First-principles data

Crystal  System  Functional  Remark  Result
substitutional In at the Nb site 0.7 Å below the Si-terminated NbSi<sub>2</sub>(10-12) surface  relaxed In position: off-site  r²SCAN+rVV10 on rescaled rev-vdW-DF2 geometries  the same calculation in rev-vdW-DF2 missed its lab check on pure metals  ΔE<sub>sub</sub> (In from InH<sub>3</sub>(g) − 3/2 H<sub>2</sub>(g), Nb to Nb(s)) -0.56 eV; ΔE<sub>seg</sub> (this site minus the equivalent site at 4.1 Å depth) -2.93 eV
indium gallium oxide (amorphous, 2 In per 1 Ga)  In atom (bonded to 5 O and 1 H; to 6 O without the defect; 2.18 Å from the defect) at an O vacancy holding two H (charge +2; as one H on metal and a hydroxyl; the missing O was bonded to 4 In; nearest metals In at 2.1 Å, In at 2.2 Å, In at 2.3 Å, In at 2.6 Å and In at 3.6 Å)  r2SCAN meta-GGA  not checked against measurements; a learned potential made the glass; without the cell's charged background, about 0.2 eV higher per unit of positive charge; with the core hole its sign may differ  In 1s BE shift (initial state only) vs. mean In BE of the defect-free film 0.11 eV; initial-state chemical shift of the In 1s XPS binding energy from the same atom's defect-free value 0.32 eV
gas-phase dissociation Ru(CO)2(CNMe)⁻ → Ru(CO)2⁻ + CNMe  CNMe: methyl isocyanide  ωB97M-V//ωB97X-D3(BJ)  not checked against measurements  dissociation energy D_0 1.57 eV
clean Si(111)-2×2 with adatoms  reaction SiH3Cl(g) → SiH3* + Cl* (dissociative adsorption; SiH3 goes to the Si rest atom and Cl to the Si adatom) at an adatom and the nearest rest atom (bare Si and bare Si), 1.54 nm² supercell  HSE06-D3(BJ)//r²SCAN+rVV10  its k-points omit Γ, so the gap may be too wide  calculated E<sub>LUMO</sub> − E<sub>HOMO</sub> of the thin slab before the step (surface states counted) 1.11 eV; slab HOMO energy vs. vacuum before reaction -5.26 eV; vacuum-referenced LUMO level of the slab prior to the reaction -4.16 eV; calculated transition-state bandgap of the thin slab with surface states included 1.09 eV; calculated band gap E<sub>g</sub> of the thin slab with its surface states in the product-adsorbed configuration 1.01 eV
low-density amorphous InGaZnO<sub>4</sub> (5.53 g/cm³)  O atom (bonded to 3 Ga and 1 Zn at 1.85 to 2.43 Å), no defects, quench #7  LAK on r²SCAN geometries  such values missed their lab check; a learned potential made the glass  C_Q(¹⁷O) 2.96 MHz
a-Si<sub>3</sub>N<sub>4</sub> with 4.3 NH<sub>2</sub>/nm² and 4.3 NH/nm²  reaction N-[C6H12BO2]* + MoCl5 → N-MoCl4* + [C6H12BO2]Cl at a full inhibitor layer of pinacolborane (bound by HBpin + H* → BC6H12O2* + H2; 1.7 per nm²), less one molecule per cell,, 1.16 nm² slab cell, gas phase at 10 Pa  transition-state theory on HSE06-D3(BJ)//r²SCAN+rVV10  not checked against measurements; its edge-sharing tetrahedra may be unusually reactive; one patch of a glass that a learned potential made; the slab has a lower form; with estimated vibrations  log10 k<sub>fwd</sub> (k<sub>fwd</sub> in s⁻¹, adsorbed reactant) at 400 °C -11.8
clean cobalt (0001) surface  ordered monolayer of the alkyne C10H18 (R-C≡CH → RCC* + ½ H2, R = octyl), molecular coverage 4.76 nm⁻², 1 per periodic cell  r²SCAN+rVV10 on rev-vdW-DF2 geometries  this kind of calculation missed its lab check; such changes were mostly too negative  change in work function after coating (Δφ) -1.43 eV
CH<sub>3</sub>NC(CH<sub>3</sub>)N* → CH<sub>3</sub>NC(CH<sub>2</sub>)N* + H* on the Al-terminated RuAl(100) surface  -  optB88-vdW//rev-vdW-DF2  the same calculation in rev-vdW-DF2 missed its lab check; the program warned about an electronic state  intrinsic activation energy of the surface step, from the adsorbed reactant 1.34 eV